Simulation summary

| Crystal | Space group | System | Method | Remark | Result |
|---|---|---|---|---|---|
| low-density a-InGaZnO4 model with ρ = 5.24 g·cm⁻³ | - | In atom (bonded to 6 O; 3.98 Å from the defect) at interstitial H (charge -1; as a hydroxyl; nearest metals Zn at 2.4 Å, Ga at 2.6 Å, In at 2.6 Å, In at 2.7 Å and Ga at 2.9 Å) | LAK on r²SCAN geometries | such values missed their lab check, which had only other elements; a learned potential made the glass; metals trap two of the electrons, and in HSE06 such forms are almost never as stable as charge +1 | quadrupole coupling C_Q of ¹¹⁵In -274 MHz |
| BCl3 adsorbed on bare Si(100), with buckled dimers (p(2×2)) | - | coverage 0.85 per nm², intact | ωB97M-V//r²SCAN+rVV10 | the same calculation in r2SCAN+rVV10 missed its lab check; at best metastable, as a reacted form is lower in r2SCAN+rVV10 | adsorption energy (negative if bound) -1.18 eV |
| amorphous SiO2 with 4.1 OH per nm² | - | etch step (*O)3SiCl + HCl(g) → (*O)2SiCl2 + *OH (HCl breaking the Si-O back bond), at the Si that starts bonded to O at 1.61, O at 1.62, O at 1.64 and Cl at 2.04 Å, whose 1.64 Å bond breaks, 1.45 nm² cell | RPBE//r²SCAN+rVV10 | r2SCAN+rVV10 missed its lab check on barriers; one patch of a glass that a learned potential made; one site of one small amorphous model; the reference surface relaxed to a lower form; the surface is metastable, as it has a lower form | activation barrier (from the adsorbed state) 1.41 eV; transition-state energy (relative to the separated reactants) 1.30 eV; reverse barrier 1.90 eV |
| *CH3CH2OH → *CH3CHOH + *H on Mo(110) predosed with fluorine to 10.7 atoms nm⁻² | - | periodic surface cell of 1.12 square nanometres | harmonic transition-state theory on RPBE//rev-vdW-DF2 | the layer has a lower arrangement that the search missed; the barrier may be too high, as the path starts above the reactants' lowest state; the layer rearranges into a higher form than its reference, and a lower one may exist; any barrier to entering the layer is left out | log10 of the reaction probability per collision from the gas (300 °C, if the layer doesn't block it) -13.8 |
| Ga-Zn-O in the amorphous phase (Ga:Zn at. ratio 1:2) | - | Ga atom (with a share of the trapped electrons; neighbours O at 1.88, 1.89 and 1.90 Å; nearest metal Ga at 2.56 Å; 1.6 Å from the defect) at an O vacancy (charge 0; the missing O was bonded to 2 Ga and 1 Zn; nearest metals Ga at 1.6 Å, Ga at 1.6 Å, Zn at 2.9 Å, Zn at 3.4 Å and Zn at 3.4 Å) | r²SCAN ΔSCF | not checked against measurements; a learned potential made the glass; includes a lasting rearrangement of the glass | core-level Ga 2p binding-energy shift (relative to its element's mean in the defect-free film) -0.19 eV |
| the gas-phase dissociation BMe(OMe) → B(OMe) + CH3 | - | - | r²SCAN-D4//ωB97X-D3(BJ) | not checked against measurements | bond dissociation energy at 0 K 2.55 eV |
| cubic CoSi | P213, no. 198 | isolated 1.31 nm thick (100) slab, thickness 24 atomic layers, two mixed Co/Si surfaces, each cut 0.87 Å above the underlying Co/Si layer | RPBE on rescaled r²SCAN geometries | functionals differ widely on its moments | density of states at the Fermi level 0.527 states/(eV atom) |
| gas-phase reaction Ta(OEt)5 → Ta(OH)(OEt)4 + C2H4 | - | - | transition-state theory on PBE0-D3(BJ) | not checked against measurements | log10 of the high-pressure rate constant in s⁻¹ (200 °C) -15.0; log10 of the high-pressure rate constant in s⁻¹ (300 °C) -10.0; log10 of the high-pressure rate constant in s⁻¹ (400 °C) -6.4 |